Relaxed structures from a DFT study of Mg substituting for Ir at the Σ5 (310)[001] symmetric tilt grain boundary in CsCl-type IrAl

They can include metastable forms and reference structures, such as a clean host or a free molecule. Learned potentials proposed many of the starting structures, and made any amorphous part.

A slab (Al78Ir77Mg), relaxed in r2SCAN with the first 24 atoms held:
156
Lattice="8.9808 0 0 0 9.4666 0 0 0 38.58" pbc="T T F"
Al 1.499 7.913 16.852
Al 4.492 7.913 16.852
Al 7.486 7.913 16.852
Al 1.499 1.309 17.515
Al 4.492 1.309 17.515
Al 7.486 1.309 17.515
Ir 0.002 5.98 17.542
Ir 2.995 5.98 17.542
Ir 5.989 5.98 17.542
Al 1.499 4.112 18.808
Al 4.492 4.112 18.808
Al 7.486 4.112 18.808
Ir 0.002 9.014 18.815
Ir 2.995 9.014 18.815
Ir 5.989 9.014 18.815
Al 1.499 1.297 20.113
Al 4.492 1.297 20.113
Al 7.486 1.297 20.113
Ir 0.002 5.979 20.097
Ir 2.995 5.979 20.097
Ir 5.989 5.979 20.097
Al 1.499 7.908 20.777
Al 4.492 7.908 20.777
Al 7.486 7.908 20.777
Al 1.501 5.065 6.491
Al 4.495 5.065 6.491
Al 7.488 5.065 6.491
Ir 0.005 3.241 7.345
Ir 2.999 3.241 7.345
Ir 5.993 3.241 7.345
Al 1.5 1.297 8.037
Al 4.494 1.297 8.037
Al 7.488 1.297 8.037
Ir 0.003 6.147 8.192
Ir 2.997 6.147 8.191
Ir 5.991 6.147 8.191
Al 1.5 4.261 9.11
Al 4.494 4.261 9.11
Al 7.488 4.261 9.11
Ir 0.002 8.995 9.115
Ir 2.995 8.995 9.115
Ir 5.989 8.995 9.115
Al 1.5 7.113 9.977
Al 4.493 7.113 9.977
Al 7.487 7.113 9.977
Ir 0.004 2.336 10.098
Ir 2.997 2.336 10.098
Ir 5.991 2.336 10.098
Al 1.5 0.414 10.931
Al 4.493 0.414 10.931
Al 7.487 0.414 10.931
Ir 0.003 5.186 11.028
Ir 2.997 5.187 11.028
Ir 5.99 5.187 11.028
Al 1.5 3.263 11.93
Al 4.493 3.263 11.929
Al 7.487 3.263 11.93
Ir 0.003 7.99 11.965
Ir 2.996 7.99 11.965
Ir 5.99 7.99 11.965
Ir 0.002 1.347 12.907
Ir 2.996 1.346 12.907
Ir 5.99 1.346 12.907
Al 1.499 6.107 12.904
Al 4.493 6.108 12.904
Al 7.486 6.107 12.904
Ir 0.002 4.191 13.835
Ir 2.996 4.191 13.834
Ir 5.99 4.191 13.834
Al 1.499 8.906 13.831
Al 4.493 8.906 13.83
Al 7.486 8.906 13.831
Al 1.499 2.299 14.801
Al 4.493 2.299 14.8
Al 7.486 2.299 14.801
Ir 0.002 7.035 14.796
Ir 2.996 7.036 14.795
Ir 5.989 7.036 14.795
Ir 0.002 0.339 15.743
Ir 2.996 0.338 15.743
Ir 5.989 0.338 15.744
Al 1.499 5.124 15.733
Al 4.493 5.124 15.734
Al 7.486 5.124 15.734
Ir 0.002 3.208 16.717
Ir 2.997 3.208 16.715
Ir 5.989 3.208 16.715
Ir 0.003 3.203 20.898
Ir 2.994 3.204 20.907
Ir 5.99 3.204 20.904
Ir 0.002 0.333 21.891
Ir 2.995 0.331 21.89
Ir 5.988 0.332 21.89
Al 1.501 5.124 21.896
Al 4.492 5.122 21.898
Al 7.483 5.123 21.895
Al 1.5 2.297 22.809
Al 4.491 2.298 22.811
Al 7.485 2.297 22.807
Ir 0.002 7.032 22.855
Ir 2.996 7.03 22.855
Ir 5.988 7.031 22.854
Ir 0.002 4.184 23.782
Ir 2.996 4.189 23.799
Ir 5.989 4.187 23.792
Al 1.497 8.891 23.808
Al 4.491 8.889 23.812
Al 7.486 8.892 23.806
Ir 0.001 1.353 24.712
Ir 2.993 1.351 24.709
Ir 5.989 1.351 24.704
Al 1.499 6.1 24.734
Al 4.495 6.098 24.745
Al 7.484 6.1 24.731
Al 1.496 3.266 25.681
Al 4.492 3.268 25.689
Al 7.486 3.266 25.68
Ir 0 7.985 25.702
Ir 2.989 7.982 25.704
Ir 5.994 7.983 25.701
Al 1.491 0.429 26.643
Al 4.494 0.435 26.633
Al 7.487 0.431 26.638
Ir 6 5.149 26.617
Ir 2.991 5.158 26.628
Ir 8.979 5.175 26.624
Ir 2.987 2.337 27.546
Ir 5.996 2.345 27.534
Ir 8.976 2.365 27.547
Al 4.499 7.038 27.628
Al 1.445 7.011 27.703
Al 7.525 7.014 27.701
Ir 8.977 8.944 28.476
Ir 2.999 8.951 28.477
Ir 5.982 8.958 28.472
Al 1.445 4.294 28.58
Al 4.483 4.257 28.582
Al 7.572 4.37 28.653
Al 4.508 1.42 29.448
Ir 5.979 6.163 29.449
Al 1.504 1.388 29.464
Al 7.458 1.378 29.455
Ir 2.961 6.156 29.48
Ir 8.972 3.219 30.389
Ir 2.979 3.32 30.391
Ir 6.013 3.322 30.351
Al 1.571 8.011 30.449
Al 7.416 7.941 30.455
Al 4.488 7.921 30.562
Ir 8.962 0.31 31.228
Ir 3.037 0.444 31.236
Ir 5.96 0.41 31.238
Mg 1.372 5.216 31.353
Al 1.48 2.135 32.095
Al 7.468 2.176 32.091
Al 4.518 2.276 32.07

A slab (Al78Ir77Mg), relaxed in r2SCAN with the first 24 atoms held:
156
Lattice="8.9808 0 0 0 9.4666 0 0 0 38.58" pbc="T T F"
Al 1.499 7.913 16.852
Al 4.492 7.913 16.852
Al 7.486 7.913 16.852
Al 1.499 1.309 17.515
Al 4.492 1.309 17.515
Al 7.486 1.309 17.515
Ir 0.002 5.98 17.542
Ir 2.995 5.98 17.542
Ir 5.989 5.98 17.542
Al 1.499 4.112 18.808
Al 4.492 4.112 18.808
Al 7.486 4.112 18.808
Ir 0.002 9.014 18.815
Ir 2.995 9.014 18.815
Ir 5.989 9.014 18.815
Al 1.499 1.297 20.113
Al 4.492 1.297 20.113
Al 7.486 1.297 20.113
Ir 0.002 5.979 20.097
Ir 2.995 5.979 20.097
Ir 5.989 5.979 20.097
Al 1.499 7.908 20.777
Al 4.492 7.908 20.777
Al 7.486 7.908 20.777
Al 1.501 5.066 6.49
Al 4.495 5.066 6.49
Al 7.488 5.066 6.49
Ir 0.006 3.241 7.344
Ir 2.999 3.241 7.344
Ir 5.993 3.241 7.344
Al 1.501 1.297 8.037
Al 4.494 1.297 8.037
Al 7.488 1.297 8.037
Ir 0.004 6.147 8.191
Ir 2.997 6.147 8.191
Ir 5.991 6.147 8.191
Al 1.5 4.261 9.109
Al 4.494 4.261 9.109
Al 7.488 4.261 9.109
Ir 0.002 8.995 9.114
Ir 2.995 8.995 9.114
Ir 5.989 8.995 9.114
Al 1.5 7.113 9.977
Al 4.493 7.113 9.977
Al 7.487 7.113 9.977
Ir 0.004 2.336 10.098
Ir 2.997 2.336 10.098
Ir 5.991 2.336 10.098
Al 1.5 0.414 10.931
Al 4.493 0.414 10.931
Al 7.487 0.414 10.931
Ir 0.003 5.187 11.027
Ir 2.997 5.187 11.027
Ir 5.991 5.187 11.027
Al 1.5 3.264 11.929
Al 4.493 3.264 11.929
Al 7.487 3.264 11.929
Ir 0.003 7.99 11.965
Ir 2.996 7.99 11.964
Ir 5.99 7.99 11.965
Ir 0.003 1.347 12.907
Ir 2.996 1.347 12.907
Ir 5.99 1.347 12.907
Al 1.5 6.108 12.904
Al 4.493 6.108 12.904
Al 7.487 6.108 12.904
Ir 0.003 4.191 13.834
Ir 2.996 4.191 13.833
Ir 5.99 4.191 13.834
Al 1.499 8.907 13.83
Al 4.493 8.907 13.83
Al 7.487 8.907 13.83
Al 1.499 2.299 14.801
Al 4.493 2.299 14.8
Al 7.487 2.299 14.801
Ir 0.002 7.035 14.795
Ir 2.996 7.036 14.795
Ir 5.989 7.036 14.795
Ir 0.002 0.338 15.743
Ir 2.996 0.339 15.743
Ir 5.989 0.339 15.743
Al 1.499 5.124 15.733
Al 4.493 5.124 15.733
Al 7.486 5.124 15.734
Ir 0.003 3.208 16.716
Ir 2.997 3.208 16.715
Ir 5.989 3.208 16.715
Ir 0.001 3.205 20.908
Ir 2.994 3.203 20.904
Ir 5.991 3.203 20.904
Ir 0.001 0.327 21.881
Ir 2.996 0.332 21.89
Ir 5.988 0.334 21.893
Al 1.499 5.122 21.898
Al 4.492 5.122 21.898
Al 7.485 5.123 21.898
Al 1.498 2.297 22.809
Al 4.493 2.299 22.812
Al 7.486 2.297 22.81
Ir 0.002 7.029 22.858
Ir 2.996 7.029 22.856
Ir 5.989 7.029 22.857
Ir 0.002 4.188 23.8
Ir 2.996 4.184 23.792
Ir 5.99 4.185 23.796
Al 1.498 8.893 23.801
Al 4.494 8.894 23.803
Al 7.486 8.892 23.804
Ir 0.001 1.345 24.696
Ir 2.996 1.352 24.711
Ir 5.99 1.353 24.72
Al 1.501 6.097 24.74
Al 4.49 6.093 24.747
Al 7.488 6.098 24.743
Al 1.497 3.265 25.685
Al 4.492 3.266 25.691
Al 7.489 3.263 25.687
Ir 0.003 7.988 25.705
Ir 2.998 7.988 25.696
Ir 5.986 7.985 25.699
Al 1.499 0.433 26.637
Al 4.488 0.435 26.646
Al 7.487 0.431 26.644
Ir 2.989 5.146 26.617
Ir 0.007 5.163 26.633
Ir 5.995 5.154 26.623
Ir 2.988 2.354 27.547
Ir 5.989 2.349 27.567
Ir 0.005 2.354 27.556
Al 1.527 7.047 27.634
Al 7.476 7.049 27.642
Al 4.481 7.035 27.657
Ir 0.007 8.995 28.492
Ir 2.991 8.968 28.485
Ir 5.986 8.96 28.485
Al 7.551 4.239 28.615
Al 4.501 4.282 28.588
Al 1.397 4.242 28.713
Al 1.484 1.441 29.464
Al 4.476 1.405 29.451
Al 7.511 1.442 29.475
Ir 2.991 6.132 29.474
Ir 6.002 6.142 29.495
Ir 0.008 6.212 29.463
Ir 2.992 3.29 30.38
Ir 6.021 3.302 30.411
Al 1.536 7.935 30.526
Al 7.454 8.006 30.475
Al 4.491 7.901 30.561
Ir 2.997 0.401 31.225
Ir 5.96 0.428 31.225
Ir 0.008 0.45 31.257
Mg 7.658 5.088 31.394
Al 1.513 2.243 32.044
Al 4.469 2.221 32.11
Al 7.463 2.18 32.105

A slab (Al78Ir77Mg), relaxed in r2SCAN with the first 24 atoms held:
156
Lattice="8.9808 0 0 0 9.4666 0 0 0 38.58" pbc="T T F"
Al 1.499 7.913 16.852
Al 4.492 7.913 16.852
Al 7.486 7.913 16.852
Al 1.499 1.309 17.515
Al 4.492 1.309 17.515
Al 7.486 1.309 17.515
Ir 0.002 5.98 17.542
Ir 2.995 5.98 17.542
Ir 5.989 5.98 17.542
Al 1.499 4.112 18.808
Al 4.492 4.112 18.808
Al 7.486 4.112 18.808
Ir 0.002 9.014 18.815
Ir 2.995 9.014 18.815
Ir 5.989 9.014 18.815
Al 1.499 1.297 20.113
Al 4.492 1.297 20.113
Al 7.486 1.297 20.113
Ir 0.002 5.979 20.097
Ir 2.995 5.979 20.097
Ir 5.989 5.979 20.097
Al 1.499 7.908 20.777
Al 4.492 7.908 20.777
Al 7.486 7.908 20.777
Al 1.501 5.066 6.49
Al 4.495 5.066 6.49
Al 7.488 5.066 6.49
Ir 0.006 3.241 7.344
Ir 2.999 3.241 7.344
Ir 5.993 3.241 7.344
Al 1.501 1.297 8.037
Al 4.494 1.297 8.037
Al 7.488 1.297 8.037
Ir 0.003 6.147 8.191
Ir 2.997 6.147 8.191
Ir 5.991 6.147 8.191
Al 1.5 4.261 9.109
Al 4.494 4.261 9.109
Al 7.488 4.261 9.109
Ir 0.002 8.996 9.115
Ir 2.995 8.996 9.115
Ir 5.989 8.996 9.115
Al 1.5 7.113 9.977
Al 4.493 7.114 9.977
Al 7.487 7.114 9.977
Ir 0.004 2.337 10.098
Ir 2.997 2.337 10.098
Ir 5.991 2.337 10.098
Al 1.5 0.414 10.931
Al 4.493 0.414 10.931
Al 7.487 0.414 10.931
Ir 0.003 5.187 11.027
Ir 2.997 5.187 11.027
Ir 5.99 5.187 11.027
Al 1.5 3.264 11.929
Al 4.493 3.264 11.929
Al 7.487 3.264 11.929
Ir 0.003 7.99 11.965
Ir 2.996 7.99 11.965
Ir 5.99 7.99 11.965
Ir 0.003 1.347 12.907
Ir 2.996 1.347 12.907
Ir 5.99 1.347 12.907
Al 1.5 6.108 12.904
Al 4.493 6.108 12.904
Al 7.487 6.108 12.904
Ir 0.003 4.191 13.834
Ir 2.996 4.191 13.834
Ir 5.99 4.191 13.833
Al 1.499 8.907 13.83
Al 4.493 8.907 13.83
Al 7.487 8.907 13.83
Al 1.499 2.299 14.801
Al 4.493 2.299 14.8
Al 7.487 2.299 14.801
Ir 0.002 7.035 14.795
Ir 2.996 7.036 14.795
Ir 5.989 7.036 14.795
Ir 0.002 0.338 15.743
Ir 2.996 0.339 15.743
Ir 5.989 0.339 15.743
Al 1.499 5.124 15.733
Al 4.493 5.124 15.733
Al 7.486 5.124 15.734
Ir 0.003 3.208 16.716
Ir 2.997 3.208 16.715
Ir 5.989 3.208 16.715
Ir 0.003 3.205 20.908
Ir 2.994 3.204 20.905
Ir 5.99 3.203 20.904
Ir 0.002 0.327 21.881
Ir 2.996 0.334 21.893
Ir 5.988 0.333 21.89
Al 1.499 5.123 21.899
Al 4.492 5.122 21.898
Al 7.485 5.123 21.898
Al 1.499 2.297 22.811
Al 4.492 2.299 22.812
Al 7.487 2.297 22.809
Ir 0.002 7.029 22.857
Ir 2.996 7.029 22.858
Ir 5.988 7.03 22.855
Ir 0.003 4.189 23.8
Ir 2.995 4.186 23.796
Ir 5.989 4.184 23.792
Al 1.499 8.892 23.804
Al 4.491 8.894 23.803
Al 7.486 8.893 23.801
Ir 0.003 1.346 24.695
Ir 2.996 1.353 24.719
Ir 5.989 1.353 24.711
Al 1.497 6.098 24.743
Al 4.495 6.093 24.746
Al 7.484 6.098 24.74
Al 1.497 3.263 25.687
Al 4.492 3.266 25.692
Al 7.489 3.265 25.684
Ir 0.001 7.988 25.704
Ir 2.998 7.986 25.7
Ir 5.986 7.988 25.696
Al 1.498 0.431 26.644
Al 4.497 0.436 26.646
Al 7.486 0.433 26.637
Ir 5.996 5.146 26.616
Ir 2.99 5.154 26.624
Ir 8.977 5.163 26.632
Ir 5.998 2.356 27.548
Ir 2.996 2.349 27.566
Ir 0 2.355 27.556
Al 1.51 7.05 27.642
Al 7.459 7.048 27.633
Al 4.504 7.036 27.657
Ir 3 8.961 28.486
Ir 5.995 8.968 28.484
Ir 8.979 8.996 28.491
Al 1.435 4.239 28.615
Al 4.484 4.282 28.588
Al 7.59 4.242 28.711
Al 1.475 1.442 29.475
Al 4.513 1.405 29.451
Al 7.502 1.442 29.464
Ir 2.984 6.142 29.496
Ir 5.995 6.133 29.474
Ir 8.98 6.213 29.46
Ir 2.966 3.301 30.41
Ir 5.996 3.294 30.381
Al 7.451 7.935 30.523
Al 1.532 8.006 30.474
Al 4.496 7.902 30.561
Ir 3.026 0.43 31.225
Ir 5.991 0.401 31.225
Ir 8.975 0.45 31.257
Mg 1.326 5.085 31.393
Al 7.475 2.245 32.044
Al 1.521 2.18 32.105
Al 4.519 2.221 32.109
